{"formula": "3C-SiC", "case": "Ag-on-Si substitution, spin magnetic moments of 2 and 3 μB in charge states +1 and 0, respectively", "xc": "DD-r2SCAN", "remark": "such values missed their lab check", "vertical emission energy for radiative capture of an electron by the defect in charge state +1 [eV]": 1.90, "vertical photoionisation energy for electron release from charge state 0 [eV]": 2.30, "Eem^vert (h⁺ capture, initial q = 0) [eV]": 0.30, "vertical valence-band-to-defect transition energy, initial charge +1 [eV]": 0.71}
{"formula": "HfSiO4", "sg": "I41/amd", "case": "Al on Si's site next to Si on Hf's site, charge -2, spin 1/2, about C1 symmetry, nucleus: O with 2 Si at 1.65 to 1.77 Å and 1 Hf at 2.25 Å, 1.77 Å from the atom with the most spin", "xc": "r2SCAN on HSE06 geometries", "remark": "in a test radical the isotropic part was over 25% off the all-electron value", "isotropic hyperfine parameter a for ¹⁷O [MHz]": -17.5, "uniaxial hyperfine constant b of the oxygen-17 nucleus (A∥ = a + 2b) [MHz]": -5.66}
{"formula": "gas-phase reaction CpRh(C4H6) + HI → Rh(CH2CHCHCH2)I + C5H6", "xc": "ωB97X-D3(BJ)", "r(Rh–I) for the bond formed in the first product [Å]": 2.53, "BO_Mayer(Rh–I) of the new bond in product 1": 0.95, "Hirshfeld stockholder charge on the first product's rhodium atom [e]": 0.28, "H-C distance (new bond, second product) [Å]": 1.11, "BO_Mayer(H–C) of the new bond in product 2": 0.92}
{"formula": "the reaction H2* → 2 H* on Al-terminated Al3Ti(110) precovered with 8.6 I per nm²", "case": "1.4 nm² cell", "xc": "harmonic transition-state theory on rev-vdW-DF2", "remark": "this method missed its lab check on clean surfaces' barriers; the layer has a lower arrangement that the search missed; the surface itself rearranges; counts from the reactant's rearranged layer; the top may be too high, as its layer is in a higher form than the reactant's; the search may have missed a lower arrangement of the layer; may include a further rebuilding of the surface; a lower path may have been missed; DFT didn't follow the whole path", "log10 of the reactive sticking coefficient at 300 °C, neglecting site blocking by the layer": -13.7}
{"formula": "bare Ru(0001)", "case": "band of the antisymmetric W-C stretch of C bonded to O and W (one mode per cell) at the reacting site after the step W(CO)6 → W(CO)5* + CO*, 1.0 nm² cell", "xc": "r2SCAN+rVV10", "remark": "the product may have lower forms", "d_avg of the bonds involved in the stretching mode [Å]": 2.034, "interatomic force constant along the bond axis, from the Cartesian Hessian [eV/Å²]": 8.7, "assigned motion's contribution to the vibrational band [%]": 72}
{"formula": "KTaO3", "sg": "Pm-3m", "case": "cubic perovskite structure, in tension along [100], other stresses relaxed", "xc": "r2SCAN", "remark": "past the first instability in r2SCAN", "volumetric strain at a tensile strain of 15% [%]": 11.1, "volumetric strain at a tensile strain of 17.5% [%]": 13.1, "volumetric strain at a tensile strain of 20% [%]": 15.0, "volumetric strain at a tensile strain of 22.5% [%]": 17.1, "volumetric strain at a tensile strain of 25% [%]": 19.1, "volumetric strain at a tensile strain of 27.5% [%]": 21.2}
{"formula": "SiO2(101) (α-cristobalite, single SiOH: 4.9 nm⁻²)", "case": "C atom (bonded to 3 C and Al; one of 3 alike) of intact adsorbed Al(tBu)3, surface coverage 0.61 nm⁻²", "xc": "r2SCAN+rVV10", "d_C-C [Å]": 1.53, "length of the C–Al bond [Å]": 2.02, "vertical offset Δz from the highest non-H atom of the pre-adsorption surface [Å]": 2.4}
{"formula": "bare Pt(111)", "case": "ordered monolayer of the phosphonic acid C12H11O3P (R-PO(OH)2 → RPO3H* + ½ H2, R = biphenyl-4-yl), 4.28 molecules per nm², 2 per cell", "xc": "r2SCAN+rVV10 on rev-vdW-DF2 geometries", "remark": "not checked against measurements", "grafting energy per molecule from the vapour onto the ungrafted surface (favourable when negative) [eV]": -1.73, "substrate work function before coating [eV]": 5.84}
{"formula": "non-crystalline In–Ga–Zn oxide with [In]:[Ga]:[Zn] = 2:1:1", "case": "In atom (with a share of the trapped electrons; neighbours O at 2.09, 2.10, 2.21, 2.32 and 2.49 Å; nearest metal In at 2.89 Å; 4.07 Å from the defect) at interstitial H (charge -1; as a hydroxyl; nearest metals Zn at 2.6 Å, In at 2.7 Å, In at 3.0 Å, In at 3.1 Å and In at 3.1 Å)", "xc": "LAK on r2SCAN geometries", "remark": "such values missed their lab check, which had only other elements; a learned potential made the glass; metals trap two of the electrons, and in HSE06 such forms are almost never as stable as charge +1; includes a lasting rearrangement of the glass", "C_Q(¹¹⁵In) [MHz]": 267, "quadrupolar asymmetry": 0.58}
{"formula": "antipolar o-Hf0.25Zr0.75O2 (Pbca) with 3.12% Ba cation substitution compensated by 1.56% vacancies on the O sublattice", "case": "cell and ions relaxed to zero stress, single Zr24Hf7BaO63 SQS cell", "xc": "r2SCAN+rVV10", "effective coordination number of Ba": 7.2, "average bond distance of Ba to its bonded neighbors [Å]": 2.616, "effective coordination number of Zr": 6.6, "average bond distance of Zr to its bonded neighbors [Å]": 2.144, "effective coordination number of Hf": 6.8, "average bond distance of Hf to its bonded neighbors [Å]": 2.136}
{"formula": "Si–Si oxidation reaction between the HO2⁻ anion and the SiF3–SiH2F molecular cluster model of silicon in water", "case": "stepwise oxidation mechanism, 3 additional explicit waters, etchant concentration 1 mol/L", "xc": "LC-ωPBE-D3(BJ)/SMD//B3LYP-D4", "remark": "this method missed its lab check", "ΔGPC relative to isolated reactants (T = 25 °C) [kJ/mol]": -641.6}
{"formula": "otherwise hydrogen-terminated Si(001) 2x1 surface", "case": "reaction Al(CH3)3(g) → Al(CH3)2* + CH3* (dissociative adsorption) at neighbouring atoms of two dimers in one row (bare Si and bare Si), surface cell area 2.36 nm²", "xc": "HSE06-D3(BJ)//r2SCAN+rVV10", "remark": "not checked against measurements", "energy of the product relative to the separated reactants [eV]": -2.90}
{"formula": "cubic Sc2O3", "sg": "Ia-3", "case": "N on O's site next to N on O's site, charge +1, C2 symmetry, atom: the other of the defect's two N, with 1 N and 3 Sc as neighbours", "xc": "r2SCAN", "Einstein wavenumber ν̃_E in the stiffest direction with the remaining atoms held fixed [1/cm]": 817, "Einstein wavenumber along the intermediate principal axis (all other atoms fixed) [1/cm]": 486, "Einstein wavenumber along the softest principal axis (all other atoms fixed) [1/cm]": 292}
{"formula": "step Ti(c-CCHCHCHCH)Cl3(ad) → TiCl3(ad) + c-CCHCHCHCH(ad) at the Si/Ti-terminated (0001) face of Ti5Si3", "xc": "harmonic transition-state theory on r2SCAN+rVV10//rev-vdW-DF2", "remark": "the same calculation in rev-vdW-DF2 missed its lab check on barriers; a bond is so stretched that an adsorbate may be little more than its pieces; run without spin, with rev-vdW-DF2's change with spin added; the program warned about an electronic state", "log10 of the forward rate constant in s⁻¹ at 200 °C": 8.5, "log10 of the forward rate constant in s⁻¹ at 300 °C": 9.3, "log10 of the forward rate constant in s⁻¹ at 400 °C": 9.8}
{"formula": "anatase TiO2", "case": "Al–Y defect pair (Al_{Ti}–Y_{Ti}), charge -1, spin 1/2, about Cs symmetry, nucleus: O with 1 Al at 2.03 Å, 1 Ti at 2.16 Å and 1 Y at 2.34 Å, with the most spin", "xc": "HSE06", "remark": "this charge is never the stable one", "integrated p spin density inside the atomic PAW sphere [electrons]": 0.710}
{"formula": "hexagonal GaN", "case": "Al–Li defect pair (Al_{Ga}–Li_{Ga}), charge -1, spin 1/2, about C1 symmetry, nucleus: Ga with 4 N at 1.93 to 1.97 Å, 1.94 Å from the atom with the most spin", "xc": "DD-PBE0 on HSE06 geometries", "remark": "the isotropic part lacks core polarization", "⁶⁹Ga isotropic hyperfine coupling [MHz]": -88.9, "axial hyperfine coupling constant b of ⁶⁹Ga (with A∥ = a + 2b) [MHz]": -0.57}
{"formula": "β-Si3N4(0001) with 6.0 NH2 and 6.0 NH per nm² after 6.0 NH2 per nm² were exchanged for F", "case": "one impact of a neutral 25 eV Ar atom, normal-incidence trajectory, lateral offset 0.14 Å from H (0.7 Å above top) and 0.53 Å from N (0.2 Å below top), T = 0 K, evaluated when the force on the projectile is greatest", "xc": "r2SCAN molecular dynamics", "remark": "the total energy wasn't well conserved; one trajectory, not a mean", "projectile KE [eV]": 7.86}
{"formula": "InAl7N8", "sg": "Cm", "case": "Ir on In's site, an ordered alloy, with the pure elements as reservoirs", "xc": "HSE06", "remark": "a hybrid suits this metal reservoir poorly; not checked against measurements", "charge-state -2 formation energy (EF at the VB maximum) [eV]": 10.93}
{"formula": "gaseous Mo(CO)5(SMe2)", "case": "name: pentacarbonyl(dimethyl sulfide)molybdenum", "xc": "PBE0-D3(BJ)//ωB97X-D3(BJ)", "remark": "not checked against measurements", "ionization energy without geometry relaxation [eV]": 7.73, "ionization energy (adiabatic) [eV]": 7.47, "EA_vert [eV]": 0.32, "adiabatic electron affinity (optimised anion fragmented but still loosely held together) [eV]": 0.84, "vertical detachment energy (VDE) of the anion as a loosely bound fragment complex [eV]": 2.37}
{"formula": "pristine (001) facet of m-ZrO2", "case": "Mo atom (in ClMoO2; bonded to 2 O and Cl, and to 2 O of the surface) of reacted MoO2Cl2 (split into ClMoO2 (on O and Zr) and Cl (on Zr)), surface coverage 0.93 nm⁻²", "xc": "r2SCAN ΔSCF on r2SCAN+rVV10 geometries", "remark": "its lab check passed, but had no case like this; the surface is metastable, as it has a lower form; its calibration, in a metal, may not carry over; other products may be lower; less sure, as electrons probably drifted into a level that the hole pulls down; functionals disagree widely; less sure for a transition metal in a compound", "BE(Mo 3d5/2) relative to E_vac of the surface prior to adsorption (single-line experimental calibration) [eV]": 238.31}
{"formula": "wurtzite AlN", "sg": "P63mc, #186", "case": "Au-on-Al substitution, charge -1, spin 1/2, about C3v symmetry, nucleus: N with 4 Al at 1.88 to 1.91 Å, 4.78 Å from the atom with the most spin, mean of 3 alike", "xc": "HSE06", "principal component of A(¹⁴N) with the smallest absolute value [MHz]": 1.56, "¹⁴N principal hyperfine coupling constant (middle by magnitude) [MHz]": 1.59, "largest-magnitude principal component of the nitrogen-14 hyperfine interaction [MHz]": 4.01, "core-polarization correction to the ¹⁴N Fermi-contact hyperfine coupling [MHz]": -0.70}
{"formula": "pristine (-111) facet of m-HfO2", "case": "F atom (bonded to Xe, and to Hf of the surface) of intact adsorbed XeF2, surface coverage 0.76 nm⁻²", "xc": "PBEsol ΔSCF on r2SCAN+rVV10 geometries", "remark": "not checked against measurements; at best metastable, as a reacted form is lower; less sure, as electrons probably drifted into a level that the hole pulls down", "chemical shift ΔEb of the fluorine 1s binding energy relative to fluorine bonded to xenon in XeF2 vapour [eV]": -0.55}
{"formula": "cubic diamond (C)", "case": "Ge-vacancy complex (Ge_{C}–v_{C}), charge 0, spin 1, about D3d symmetry, nucleus: C with 4 C at 1.53 to 1.56 Å, 1.53 Å from the atom with the most spin, mean of 6 alike", "xc": "HSE06", "isotropic ¹³C hyperfine coupling constant [MHz]": -4.49, "¹³C anisotropic hyperfine parameter b (A∥ = a + 2b) [MHz]": 0.45, "net spin within the atom's Voronoi cell [electrons]": -0.002, "s-projected spin magnetization within the atom's PAW sphere [electrons]": -0.001, "integrated p spin density inside the atomic PAW sphere [electrons]": -0.004}
{"formula": "MoBr4 adsorbed on Si-terminated tetragonal MoSi2(112) precovered with 4.0 N(CH3)2 per nm²", "case": "1.24 nm² cell", "xc": "RPBE//rev-vdW-DF2", "remark": "the same calculation in rev-vdW-DF2 missed its lab check on clean surfaces; an adsorbed state may be short-lived", "adsorption energy E_ads (negative = bound) [eV]": 0.44}
{"formula": "reaction H2O + Si(OH)3(SiF3) → SiH(OH)3 + SiF3(OH) in aqueous solution", "case": "1 M undissociated species in pure water, implicit solvent only", "xc": "PBE0-D3(BJ)/SMD//B3LYP-D4", "remark": "checked against only a few measurements", "Gibbs free energy of reaction at 25 °C [kJ/mol]": -118.0}
{"formula": "slab model of the monoclinic Hf0.5Zr0.5O2 (001) surface (P21/c, free-standing, 6 cation layers)", "case": "Hf/Zr planar ordering, 2×1 surface supercell, bare, 2 In_Hf and 1 V_O per 53 Å² cell, dopants in the second cation layer at the face that was at the lower vacuum level before doping", "xc": "r2SCAN on r2SCAN+rVV10 geometries", "remark": "not checked against measurements; includes a lasting rearrangement of the host", "solution energy per indium atom from bixbyite In2O3, releasing monoclinic HfO2 [eV per In]": 0.697, "change with doping in E_vac(high) − E_vac(low), with high and low denoting the faces as ranked before doping [eV]": -0.36}
{"formula": "amorphous-phase GeSe", "case": "reaction Ge-Se + HF → Ge-F + H-Se of one molecule with one Ge-Se bond, at a typical bond of length 2.37 Å, where the Ge under attack has 2 Se and 2 Ge neighbors and the departing Se has 2 Ge, at 107° to the bond", "xc": "r2SCAN on r2SCAN+rVV10 geometries", "remark": "the same calculation in r2SCAN+rVV10 missed its lab check on reaction energies; a learned potential made the glass", "energy of reaction from the separated gas molecule and glass, negative when energetically favored [eV]": 0.60}
{"formula": "amorphous In-Ga oxide (In:Ga = 3:1)", "case": "O atom (bonded to 2 In and 1 Ga; 2.98 Å from the defect) at an O vacancy (charge +2; the missing O was bonded to 3 In; nearest metals In at 2.4 Å, In at 2.6 Å, In at 2.8 Å, In at 2.8 Å and Ga at 2.9 Å)", "xc": "r2SCAN", "remark": "such values missed their lab check; a learned potential made the glass", "¹⁷O C_Q [MHz]": 4.34, "quadrupolar asymmetry": 0.34}
{"formula": "the reaction SiFCH3* → SiCH3* + F* on Si/Ti-terminated C54-TiSi2(131) (axes a < b < c)", "xc": "harmonic transition-state theory on rev-vdW-DF2", "remark": "this method missed its lab check on barriers; no saddle, as the path falls straight to the products; a reactant or product has no intact minimum", "log10 of the backward rate constant in site⁻¹ s⁻¹ at 300 °C and unit coverages": 7.8}
{"formula": "adsorbed H atom on the Si-terminated Mo3Si(110) surface precovered with 3.0 CO/nm²", "case": "1.35 nm² surface supercell", "xc": "optB88-vdW//rev-vdW-DF2", "remark": "the same calculation in rev-vdW-DF2 missed its lab check on clean surfaces", "energy of formation from H2(g) [eV]": -0.05, "change in adsorbate binding energy from the clean surface (positive = weakened, negative = strengthened) [eV]": -0.02}
{"formula": "H3PO4-promoted aqueous Ge-Ge hydrolysis in germanium modeled as the Ge(GeH3)3-GeH3 cluster", "case": "1 M etchant, +3 explicit H2O, direct reaction, no adduct formed", "xc": "ωB97M-V/SMD//B3LYP-D4", "remark": "this method missed its lab check; in ωB97M-V/SMD it lies below a neighboring minimum, so is no barrier from that side", "Gibbs free energy change from the isolated reactants to the second transition state (hydrogen transfer) at 25 °C [kJ/mol]": 163.2}
{"formula": "rhombohedral LaAlO3", "sg": "R-3c, #167", "case": "diffusion of interstitial Ag, path: the lowest for long-range travel, charge +2", "xc": "HSE06", "remark": "rough, as the host's stress is far from linear; the supercell may bias an open shell's anisotropy; depends on the cell's size; not checked against measurements", "slope of migration energy vs. tensile biaxial strain in the (001) plane [meV/%]": -84, "smallest signed change in migration barrier per unit tensile strain over all orientations, uniaxial stress along [100] [meV/%]": -101, "largest (most positive) strain coefficient of the migration energy among orientations, under uniaxial tension along [100] [meV/%]": 71}